[r²SCAN] Y2TiAl3 in R-3m, No. 166: bulk modulus K = 82 GPa
[r²SCAN] Mn2Ni9Ga in P4/mmm, No. 123: bulk modulus K = 192 GPa
[r²SCAN] K2ZnSi in Cmcm, No. 63: bulk modulus K = 19 GPa
[r2SCAN+rVV10] La3CuSnSe7 in P63, No. 173: bulk modulus K = 55 GPa
[r²SCAN] Au8Al in I4/mmm: bulk modulus K = 153 GPa
[r2SCAN+rVV10] Sr4P2O in Cmce: bulk modulus K = 54 GPa
[r²SCAN] Na6VH8 in Fm-3m: bulk modulus K = 27 GPa
[r2SCAN+rVV10] AgBiP2Se6 in R-3: bulk modulus K = 27 GPa
[r²SCAN] TaVO5 in P4/n: bulk modulus K = 53 GPa
[r²SCAN] SrBeAsH in P3m1: bulk modulus K = 63 GPa
[r²SCAN] Mg2MnIr5B2 in P4/mbm, No. 127: bulk modulus K = 222 GPa
[r²SCAN] Ir2AgGa2 in P4/mbm, No. 127: bulk modulus K = 193 GPa
[r2SCAN+rVV10] KPbPS4 in Pnma: bulk modulus K = 24 GPa
[r²SCAN] Sc4Pd2AgAu in R-3m: bulk modulus K = 111 GPa
[r2SCAN+rVV10] Tl2CaBr4 in Pbam, No. 55: bulk modulus K = 20 GPa
[r²SCAN] CaAg2ZnF8 in P-1: bulk modulus K = 62 GPa